First-principles data

We ran r²SCAN on C3MoSi2 (space group P3m1, no. 156) and found that its N(E) within ~0.4 eV of EF is 0.320 states/eV per atom.